Calculated properties

cubic tin monophosphide
functional: revPBE
density of states within about 0.4 eV of the Fermi level: 0.331 states/eV per atom

PbSb2Te4 (R-3m), sheet, 1 layer
functional: LDA
electron affinity: 4.58 eV

graphite (carbon) (P63/mmc, No. 194), neutral F in an interstitial position, 36-atom cell
functional: rVV10
largest shift of a host atom: 0.213 Å

fluorite-type nickel disilicide, (110) face, 9.6 Å film
functional: revPBE
work function: 4.59 eV
observed: NiSi2 (Fm-3m): work function = 5.03 eV

manganese phosphorus trisulfide (MnPS3), neutral P-on-Mn antisite in a sheet, 30-atom cell
functional: PBE
remark: not the ground state
work function: 4.66 eV

MoSSe, Cl substituting for Se in a sheet, 12.5% Cl
functional: PBEsol
calculated widest gap near the Fermi level: 1.425 eV
calculated gap between filled and empty levels: 0.000 eV

monoclinic ordered Mg0.5Zn0.5Cl2 (C2/m, No. 12)
functional: PBE+D3
energy of formation: -1.56 eV per atom

monoclinic Al2As4In3P (Cm, No. 8), (010) face, 4.2 Å film
functional: PET-OMat-S (machine-learned potential)
surface energy: 0.46 J/m²

monoclinic Se4SnTi (P21/m, No. 11), 2D form, 2 layers
functional: PBE+D3(BJ)
ionization potential: 5.49 eV

Fe3Pt, slab model of the (111) surface, about 9 Å thick, with Cu for the outermost Fe
functional: PBEsol
remark: doubtful
density of states within about 0.2 eV of the Fermi level: 0.958 states/eV per atom
spin polarisation near the Fermi level: -56.68 %

HgSb4 (P21/c), (001) surface, 14.3 Å film
functional: PET-OMAD-S (machine-learned potential)
surface energy: 0.38 J/m²

cubic ordered HgTe0.75Se0.25 (P-43m, No. 215)
functional: PET-OMAD-S (machine-learned potential)
volume: 33.2 Å³ per atom

AuInSn2 (P-6m2)
functional: WC
density of states within about 0.4 eV of the Fermi level: 0.447 states/eV per atom

paramelaconite (Cu4O3), neutral missing O atom (site 1 of 2), 28-atom cell, Cu-rich
functional: r2SCAN
remark: doubtful: it includes the strain energy of another functional's geometry
defect formation energy: 1.43 eV

orthorhombic MoTa (Cmmm, No. 65)
functional: PBEsol
volume: 16.3 Å³ per atom

monoclinic ordered Sb2Te2.5Se0.5 (Cm, No. 8), (010) face, 4.2 Å film
functional: r2SCAN
electron affinity: 3.49 eV